Compound; Space group; System; Method; Remark; Surface energy per unit area [J m-2]
nisbite (NiSb2); -; (010) surface, 6.4 Å thick film; r2SCAN; doubtful: it includes the strain energy of another functional's geometry; 0.9
K2S; Fm-3m; (111) surface, 8.5 Å film; LDA; doubtful: it includes the strain energy of another functional's geometry; 0.2
(11-20) Ga2NAs surface; P3m1; 3.6 Å thick film; PBE; doubtful: it includes the strain energy of another functional's geometry; 0.3
GeSb2Se2Te2; R-3m; (10-11) surface, 10.6 Å film; PBEsol; -; 0.3
(101) Ni2B surface; I4/mcm; 4.9 Å thick film; LDA; doubtful: it includes the strain energy of another functional's geometry; 3.1
(001) Mg2Ag surface; I4/mmm; 20.2 Å thick film; SevenNet-0 (machine-learned potential); -; 0.5
(110) Ti2MoAl surface; Fm-3m; 6.7 Å thick film; PBEsol; -; 2.3
HgSO4; Pmn21; (100) surface, 16.4 Å film; PBE; doubtful: it includes the strain energy of another functional's geometry; 0.2
(010) TiSiO4 surface; Cmmm; 9.4 Å thick film; PBEsol; -; 1.3
Sr2TiSnO6; P4/mbm; (100) surface, 5.7 Å film; SevenNet-l3i5 (machine-learned potential); -; 0.8
(111) vacancy-ordered double perovskite Rb2WCl6 surface; Fm-3m; 11.4 Å thick film; r²SCAN+rVV10; doubtful: it includes the strain energy of another functional's geometry; 0.2
TaGe2; P6222; (0001) surface, 9.0 Å film; r²SCAN+rVV10; doubtful: it includes the strain energy of another functional's geometry; 2.1
(110) AuPt surface; P4/mmm; 5.9 Å thick film; PBE; doubtful: it includes the strain energy of another functional's geometry; 1.3
(010) PtNiGe2 surface; P21/m; 3.6 Å thick film; PBE; doubtful: it includes the strain energy of another functional's geometry; 0.9
(010) Na2Ag3Cl5 surface; C2/m; 3.9 Å thick film; PET-OMAD-S (machine-learned potential); -; 0.2
(10-10) hcp Ru surface; P63/mmc; 9.3 Å thick film; PET-OMAD-S (machine-learned potential); -; 3.2
(100) Ga3AsSb2 surface; I-4m2; 10.6 Å thick film; PBE; doubtful: it includes the strain energy of another functional's geometry; 0.5
(010) MnFeB2 surface; Pmc21; 12.1 Å thick film; PBE; doubtful: it includes the strain energy of another functional's geometry; 3.1
(010) PtPdGeSi surface; Pmc21; 18.3 Å thick film; MACE-MPA-0 (machine-learned potential); -; 1.4
ZnWO4; P2/c; (001) surface, 5.0 Å film; PBEsol; doubtful: it includes the strain energy of another functional's geometry; 0.8
BaSi; Cmcm; (100) surface, 7.4 Å film; PET-OMat-S (machine-learned potential); -; 0.6
Li5Sn2; R-3m; (0001) surface, 6.6 Å film; PET-OMAD-S (machine-learned potential); -; 0.7
(110) Cr2In surface; I4/mmm; 4.3 Å thick film; LDA; doubtful: it includes the strain energy of another functional's geometry; 1.7
(110) MnCoB4 surface; Pmm2; 9.4 Å thick film; PBEsol; doubtful; 2.7